DFT results

r2SCAN+rVV10 gives SiCl4 adsorption on fluorinated bixbyite Y2O3(111), bridging F coverage 3.1 nm⁻² (associative (non-dissociative) adsorption at 0.52 nm⁻²) (remark: at best metastable, as a reacted form is lower in r2SCAN+rVV10) a deformation energy of the substrate of 1.42 eV, an adsorbate strain energy (distortion/interaction analysis) of 3.44 eV, an adsorbate-surface interaction energy relative to the deformed fragments of -6.58 eV, a dispersion component of the adsorption energy from the nonlocal correlation functional of -0.45 eV, a ΔE_ZPE on adsorption of 0.02 eV and a highest-frequency harmonic mode of the adsorbate of 878 cm^-1.
r2SCAN+rVV10 predicts that Hf(OMe)4 adsorbed on bare Ru(0001) (associative (non-dissociative) adsorption at 0.99 nm⁻²) has a deformation energy of the substrate of 0.25 eV, an adsorbate strain energy (distortion/interaction analysis) of 2.72 eV, an adsorbate-surface interaction energy relative to the deformed fragments of -5.87 eV and a dispersion component of the adsorption energy from the nonlocal correlation functional of -1.03 eV.
r2SCAN+rVV10 gives the CH4/Cu2O(111) adsorption system with a bare substrate (associative (non-dissociative) adsorption at 0.81 nm⁻²) (remark: distant slab atoms move, so it may depend on the cell's size; the surface is metastable, as it has a lower form) a deformation energy of the substrate of 0.23 eV, an adsorbate strain energy (distortion/interaction analysis) of 0.06 eV, an adsorbate-surface interaction energy relative to the deformed fragments of -0.62 eV, a dispersion component of the adsorption energy from the nonlocal correlation functional of -0.14 eV, a ΔE_ZPE on adsorption of 0.02 eV and a highest-frequency harmonic mode of the adsorbate of 3173 cm^-1.
r2SCAN+rVV10 gives the WF6/TiN(100) adsorption system with a bare substrate (associative (non-dissociative) adsorption at 0.86 nm⁻²) a deformation energy of the substrate of 0.98 eV, an adsorbate strain energy (distortion/interaction analysis) of 4.91 eV, an adsorbate-surface interaction energy relative to the deformed fragments of -9.55 eV and a dispersion component of the adsorption energy from the nonlocal correlation functional of -0.54 eV.
r2SCAN+rVV10 gives CF3 adsorbed on bare TiSi2(001), Strukturbericht type C54 (associative (non-dissociative) adsorption at 0.64 nm⁻²) (remark: the thin slab distorts; the surface is metastable, as it has a lower form) a deformation energy of the substrate of 0.15 eV, an adsorbate strain energy (distortion/interaction analysis) of 0.57 eV, an adsorbate-surface interaction energy relative to the deformed fragments of -3.44 eV, a dispersion component of the adsorption energy from the nonlocal correlation functional of -0.21 eV, a ΔE_ZPE on adsorption of 0.02 eV and a highest-frequency harmonic mode of the adsorbate of 1160 cm^-1.
r2SCAN+rVV10 gives ZrCl4 adsorbed on Si(100)-(2×1) with one NH2 and one H per dimer, all NH2 on the same side of the row (associative (non-dissociative) adsorption at 0.85 nm⁻²) a deformation energy of the substrate of 0.44 eV, an adsorbate strain energy (distortion/interaction analysis) of 0.67 eV, an adsorbate-surface interaction energy relative to the deformed fragments of -2.90 eV, a dispersion component of the adsorption energy from the nonlocal correlation functional of -0.44 eV, a ΔE_ZPE on adsorption of 0.02 eV and a highest-frequency harmonic mode of the adsorbate of 369 cm^-1.
r2SCAN+rVV10 gives TiCl4 adsorbed on bare zinc-blende ZnS(110) (associative (non-dissociative) adsorption at 0.82 nm⁻²) a deformation energy of the substrate of 0.64 eV, an adsorbate strain energy (distortion/interaction analysis) of 1.44 eV, an adsorbate-surface interaction energy relative to the deformed fragments of -2.91 eV, a dispersion component of the adsorption energy from the nonlocal correlation functional of -0.46 eV, a ΔE_ZPE on adsorption of 0.02 eV and a highest-frequency harmonic mode of the adsorbate of 473 cm^-1.
r2SCAN+rVV10 predicts that SiMeCl3 adsorbed on α-cristobalite SiO2(101) with 2.4 OSiMe3 and 2.4 OH per nm² (associative (non-dissociative) adsorption at 0.61 nm⁻²) (remark: one of several forms of this termination) has a deformation energy of the substrate of 0.07 eV, an adsorbate strain energy (distortion/interaction analysis) of 0.01 eV, an adsorbate-surface interaction energy relative to the deformed fragments of -0.50 eV and a dispersion component of the adsorption energy from the nonlocal correlation functional of -0.37 eV.
r2SCAN+rVV10 gives acetylacetone (enol) adsorbed on fluorinated rutile TiO2(110), with 5.2 terminal F and 5.2 bridging F per nm² (associative (non-dissociative) adsorption at 0.87 nm⁻²) (remark: the gap nearly closes, so it's sensitive to the cell and method; the surface is metastable, as it has a lower form) a deformation energy of the substrate of 0.02 eV, an adsorbate strain energy (distortion/interaction analysis) of 0.01 eV, an adsorbate-surface interaction energy relative to the deformed fragments of -0.59 eV and a dispersion component of the adsorption energy from the nonlocal correlation functional of -0.37 eV.
r2SCAN+rVV10 predicts that O3 on the hydroxylated (-111) facet of monoclinic-phase HfO2 bearing both terminal (2.3 nm⁻²) and bridging (2.3 nm⁻²) OH (associative (non-dissociative) adsorption at 0.76 nm⁻²) has a deformation energy of the substrate of 0.21 eV, an adsorbate strain energy (distortion/interaction analysis) of 0.07 eV, an adsorbate-surface interaction energy relative to the deformed fragments of -1.25 eV, a dispersion component of the adsorption energy from the nonlocal correlation functional of -0.24 eV, a ΔE_ZPE on adsorption of 0.06 eV and a highest-frequency harmonic mode of the adsorbate of 1165 cm^-1.
r2SCAN+rVV10 gives atomic F adsorbed on hydroxylated monoclinic ZrO2(-111), with 2.3 terminal OH, 2.3 bridging OH and 2.3 H2O per nm² (adsorbate surface density 0.75 × 10¹⁸ m⁻²) a deformation energy of the substrate of 1.78 eV, an adsorbate-surface interaction energy relative to the deformed fragments of -4.48 eV, a dispersion component of the adsorption energy from the nonlocal correlation functional of -0.09 eV, a ΔE_ZPE on adsorption of 0.05 eV and a highest-frequency harmonic mode of the adsorbate of 495 cm^-1.
r2SCAN+rVV10 predicts that FeCp2 adsorbed on bare Cu(111) (associative (non-dissociative) adsorption at 1.14 nm⁻²) has a deformation energy of the substrate of 0.02 eV, an adsorbate strain energy (distortion/interaction analysis) of 0.01 eV, an adsorbate-surface interaction energy relative to the deformed fragments of -0.82 eV and a dispersion component of the adsorption energy from the nonlocal correlation functional of -0.55 eV.